Calculated properties

compound, symmetry, case, theory, remark, result
m-HfO₂(001) on a-SiO₂, -, Hf atom (bonded to 5 O at 1.95 to 2.12 Å; 2.1 Å from the defect's centre; 1.7 Å into the monoclinic HfO2 from the interface) at an O vacancy (charge +2; 3.5 Å into the monoclinic HfO2 from the interface) in a stack, PBEsol ΔSCF on HSE06 geometries, atoms' shifts narrowly missed their lab check; one small model of the interface; atoms move off their sites; the defect has rebonded away from its first site; the frozen core made Hf's shifts 21% too large in test molecules, Hf 4f CLS vs. the average BE in the defect-free m-HfO₂ interior 1.01 eV; frozen-orbital (initial-state) contribution to the Hf 4f BE shift relative to the mean line of the defect-free monoclinic HfO₂ interior 0.92 eV; final-state binding-energy shift ΔE_final of Hf 4f w.r.t. the interior average of pristine monoclinic-phase HfO₂ 0.09 eV
HfO₂/SiO₂ gate stack on Si(001), -, Hf atom (bonded to 6 O at 1.98 to 2.35 Å; 3.7 Å into the amorphous HfO2 from the SiO2/HfO2 interface nearest the channel's lower face) in a stack, r2SCAN ΔSCF on HSE06 geometries, atoms' shifts narrowly missed their lab check; one small model of the interface; a final state kept from drawing electrons into an empty level; the frozen core made Hf's shifts 21% too large in test molecules, hafnium 4f binding energy minus its average over the interior of the amorphous HfO₂ layer -0.23 eV
monoclinic HfO2, P21/c, "Lu on Hf's site, charge -1, atom: Hf with 7 O at 2.03 to 2.25 Å, 3.3 Å from the defect", HSE06 ΔSCF on r2SCAN geometries, "such values missed their lab check, which had only other elements; the frozen core may make Hf's shifts 10 to 20% too large", Hf 4f BE shift vs. pristine crystal -0.31 eV
a-HfO₂/a-In₃GaZn₂O₈ stack, -, Hf atom (bonded to 5 O at 1.90 to 2.12 Å; 2.2 Å from the defect's centre; 1.6 Å into the amorphous HfO2 from the interface) at an O vacancy (charge +2; 0.5 Å into the amorphous In3GaZn2O8 from the interface) in a stack, HSE06 ΔSCF, atoms' shifts narrowly missed their lab check; one small model of the interface; includes a wider rearrangement of the stack; the frozen core made Hf's shifts 21% too large in test molecules, hafnium 4f binding energy minus its average over the interior of the amorphous HfO₂ lacking the defect 0.31 eV
2H-AlN, -, "B–Hf complex (BAl–HfAl), charge +1, atom: Hf with 5 N at 2.02 to 2.87 Å, part of the defect", PBEsol ΔSCF on r2SCAN geometries, "such values missed their lab check, which had only other elements; the frozen core may make Hf's shifts 10 to 20% too large", Hf 4f core-level binding energy shift relative to substitutional Hf on the Al site in charge state +1 -0.01 eV
amorphous HfO2 on monolayer WS2, -, Hf atom (bonded to 7 O at 2.03 to 2.26 Å; 2.7 Å from the defect's centre; 4.8 Å into the amorphous HfO2 from the interface) at interstitial H (charge +1; 5.8 Å into the amorphous HfO2 from the interface) in a stack, PBEsol ΔSCF on HSE06+D3(BJ) geometries, atoms' shifts narrowly missed their lab check; one small model of the interface; the frozen core made Hf's shifts 21% too large in test molecules, "hafnium 4f binding energy minus its average over the interior of the amorphous HfO₂ lacking the defect 0.27 eV; Hf 4f core-level shift in the initial-state approximation, relative to the average for atoms inside the amorphous HfO₂ in the absence of the defect 0.24 eV; final-state term in ΔEB(Hf 4f), taking the interior mean of the defect-free amorphous HfO₂ as zero 0.03 eV"
amorphous HfO2 on monolayer MoS2, -, Hf atom (bonded to 7 O at 2.01 to 2.73 Å; 2.5 Å from the defect's centre; 5.3 Å into the amorphous HfO2 from the interface) at an O vacancy (charge +2; 5.1 Å into the amorphous HfO2 from the interface) in a stack, HSE06 ΔSCF on HSE06+D3(BJ) geometries, atoms' shifts narrowly missed their lab check; one small model of the interface; includes a wider rearrangement of the stack; the frozen core made Hf's shifts 21% too large in test molecules, "EB(Hf 4f, with defect) − EB(Hf 4f, same atom without defect) 0.66 eV"